DFT results

According to r2SCAN+rVV10, the reaction Sn-O-H* + Ti(OMe)4 → Sn-O-Ti(OMe)3* + MeOH (next cycle's ligand exchange; following O-H* + SnCl4 → O-SnCl3* + HCl and then O-SnCl3* + H2O → O-SnCl2(OH)* + HCl and then O-SnCl2(OH)* + H2O → O-SnCl(OH)2* + HCl and then O-SnCl(OH)2* + H2O → O-Sn(OH)3* + HCl; the grafted Sn is bonded to one O and one OH of the surface) on α-cristobalite SiO₂(101) with a single-silanol surface concentration of 4.9 × 10¹⁴ cm⁻² (calculated in a cell of 1.63 square nanometers) (remark: the starting surface has a lower form) has an ε_HOMO of the starting slab relative to the vacuum level of -7.86 eV and an E_LUMO − E_vac of the slab before reaction of -2.91 eV.

At the r2SCAN+rVV10 level, the etch step (*N)2(*NH)Ti(NH2) + HF(g) → (*N)2(*NH)TiF + NH3(g) (HF replacing NH2; Ti in place of the reacting Si atom) on (0001) surface of β-Si₃N₄ terminated by NH₂ (6.0 nm⁻²) and NH (6.0 nm⁻²) (computational cell spanning 1.50 nm² in the surface plane) shows a position of the slab's highest filled level prior to reaction, with the vacuum level set to zero of -4.27 eV, a vacuum-aligned LUMO level of the starting slab of -1.27 eV, an E_HOMO − E_vac of the slab (after the step, any gaseous product desorbed) of -4.51 eV and a slab LUMO energy vs. vacuum after reaction, with any gas-phase product removed of -1.59 eV.

At the r2SCAN+rVV10 level, the reaction Si-H* + Ti(NMe2)4 → Si-Ti(NMe2)3* + HNMe2 (ligand exchange on a hydrogen-ended surface) on silicon (110) surface with one Si–H bond per top-layer atom (calculated in a cell of 1.25 square nanometers) (remark: its k-points omit Γ, so the gap may be too wide) shows an ε_HOMO of the starting slab relative to the vacuum level of -5.31 eV, an E_LUMO − E_vac of the slab before reaction of -3.23 eV, an E_HOMO − E_vac of the slab after the reaction step with any gaseous product removed of -4.28 eV and an energy of the slab's lowest unoccupied state relative to the vacuum level after reaction and removal of any gas-phase product of -2.25 eV.

According to r2SCAN+rVV10, the etch step (*Ge)GeCl3 → *GeCl + GeCl2(g) (GeCl2 leaving) on slab of Ge(111) whose top-layer atoms are each capped with one H (computational cell spanning 1.25 nm² in the surface plane) (remark: its k-points omit Γ, so the gap may be too wide) has a position of the slab's highest filled level prior to reaction, with the vacuum level set to zero of -5.34 eV, a vacuum-aligned LUMO level of the starting slab of -3.85 eV, an E_HOMO − E_vac of the slab (after the step, any gaseous product desorbed) of -4.99 eV and a slab LUMO energy vs. vacuum after reaction, with any gas-phase product removed of -3.50 eV.

According to r2SCAN+rVV10, the reaction O-H* + O-SiH2(NEt2)* → (O)2SiH2* + HNEt2 (later ligand exchange; following O-H* + SiH2(NEt2)2 → O-SiH2(NEt2)* + HNEt2; the grafted Si is bonded to one O of the surface) on hydroxylated HfO₂(-111) of the monoclinic phase, with 2.3 terminal and 2.3 bridging OH groups per nm² (calculated in a cell of 1.31 square nanometers) has an ε_HOMO of the starting slab relative to the vacuum level of -6.51 eV and an E_LUMO − E_vac of the slab before reaction of -1.82 eV.

According to r2SCAN+rVV10, the etch step (*C)3CH + HF(g) → (*C)3CF + H2(g) (HF replacing H) on diamond(111):H at one monolayer, one H bonded to each outermost C atom (computational cell spanning 0.88 nm² in the surface plane) (remark: its k-points omit Γ, so the gap may be too wide) has a position of the slab's highest filled level prior to reaction, with the vacuum level set to zero of -3.98 eV, a vacuum-aligned LUMO level of the starting slab of -0.61 eV and an E_HOMO − E_vac of the slab (after the step, any gaseous product desorbed) of -4.30 eV.

According to r2SCAN+rVV10, the etch step *ZrF2 + *O + HF(g) + HF(g) → *ZrF2-F + *O-H + HF(g) (HF splitting its H-F bond over ZrF2 and O, with a second HF as the proton's relay) on fluorinated monoclinic ZrO2(001), with 7.5 bridging F per nm² (computational cell spanning 1.07 nm² in the surface plane) has a position of the slab's highest filled level prior to reaction, with the vacuum level set to zero of -8.13 eV, a vacuum-aligned LUMO level of the starting slab of -3.71 eV, an E_HOMO − E_vac of the slab (after the step, any gaseous product desorbed) of -8.20 eV and a slab LUMO energy vs. vacuum after reaction, with any gas-phase product removed of -3.79 eV.